First-principles data

body-centered tetragonal In(101)/C15 NdMg2(111) was studied in r2SCAN+rVV10, where its W_sep equals 2.23 J/m^2, its shortest distance across the interface equals 2.91 angstrom and its ΔΦ (film relative to the substrate) equals 0.626 eV.
cubic YMg(100)/hexagonal CaP(10-10) was studied in r2SCAN+rVV10 (remark: this method failed a lab check: work of separation), where its W_sep equals 1.63 J/m^2.
fcc Pb(110)/orthorhombic Sb2Se3(100) was studied in r2SCAN+rVV10 (remark: this method failed a lab check: work of separation), where its W_sep equals 0.363 J/m^2.
cubic RbBr(100)/cubic PbSe(100) was studied in r2SCAN+rVV10, where its W_sep equals 0.263 J/m^2, its shortest distance across the interface equals 3.24 angstrom and its dipole potential step across the interface equals -0.542 eV.
cubic InAs(111)A/cubic Na2Se(111), fit 2 was studied in r2SCAN+rVV10, where its W_sep equals 0.528 J/m^2, its shortest distance across the interface equals 2.88 angstrom and its dipole potential step across the interface equals 1.69 eV.
Within r2SCAN+rVV10, Fd-3m CoAl2O4(110) on Pnma YScO3(001) is found to have a W_sep of 2.73 J/m^2, a shortest distance across the interface of 1.77 angstrom and a dipole potential step across the interface of 1.73 eV.
Within r2SCAN+rVV10, trigonal La2O2S(01-11)/rhombohedral RbHoSe2(10-11) is found to have a W_sep of 0.923 J/m^2, a shortest distance across the interface of 2.21 angstrom and a dipole potential step across the interface of 0.167 eV.
Within r2SCAN+rVV10, C49 ZrSi2(010)/tetragonal Nd2O2Te(103), fit 4 (remark: this method failed a lab check: work of separation) is found to have a W_sep of 1.59 J/m^2.
Within r2SCAN+rVV10, TiO2(110) (P42/mnm)/cubic Li3Sb(110) is found to have a W_sep of 1.48 J/m^2, a shortest distance across the interface of 1.84 angstrom and a dipole potential step across the interface of 0.558 eV.
Within r2SCAN+rVV10, cubic LaRh2(100)/cubic LuMg(100) is found to have a W_sep of 4.03 J/m^2, a shortest distance across the interface of 2.55 angstrom and a ΔΦ (film relative to the substrate) of 0.660 eV.
Immm Na2PtO2(011) on I-42m Cu2HgSiTe4(103) was studied in r2SCAN+rVV10, where its W_sep equals 0.587 J/m^2, its shortest distance across the interface equals 1.96 angstrom and its dipole potential step across the interface equals -1.97 eV.
Within r2SCAN+rVV10, cubic YB6(110)/hexagonal CdS(11-20) (remark: this method failed a lab check: work of separation) is found to have a W_sep of 1.05 J/m^2.